When the (10-10) face of hafnium nitride (HfN) (P63/mmc, #194) (film 10.8 angstroms in thickness) is calculated with WC, the density of electronic states g(E) within roughly 0.2 eV on either side of the Fermi level is 0.375 states/eV per atom.

We ran PW91 on the (100) face of tin monophosphide (SnP) (I4mm, #107) (film 5.8 angstroms in thickness) and found that its calculated energy gap is 0.00 eV.

When the ScGaAlN3(110) surface (I4mm, #107) (film 6.5 angstroms in thickness) is calculated with PBEsol, the E_surf is 1.07 J/m^2.

We ran PBEsol on a neutral selenium-on-antimony antisite defect (Se_Sb) in SnBiSbSe4 (R3m, #160) (28-atom cell, chemical potentials of the pure elements) (remark: doubtful: it includes the strain energy of another functional's geometry) and found that its E_f is 1.28 eV.

We ran PBEsol on a thin (11-20)-oriented layer of vanadium monoselenide (VSe) (around 7 angstroms thick, outermost selenium swapped out for sulfur) and found that its work function φ is 4.47 eV.

When D022-TiGa3 is calculated with PBEsol, the density of electronic states g(E) within roughly 0.2 eV on either side of the Fermi level is 0.357 states/eV per atom and the Fermi velocity averaged over the Fermi surface is 5.559 10⁵ m/s.

We ran PET-MAD-S 1.6 (machine-learned potential) on K4Ta3NbS12 (R3m, #160) (remark: doubtful: the cell and its end members may not have kept one structure) and found that its excess enthalpy over a mechanical mixture of R3m KNbS3 and R3m KTaS3 is 0.307 meV atom⁻¹.

When the C40 vanadium disilicide(0001) surface (P6422, #181) (film 4.2 angstroms in thickness) is calculated with PBEsol, the work function φ is 4.40 eV. As measured, VSi2 (P6222) has a work function of 3.2 eV (298 K).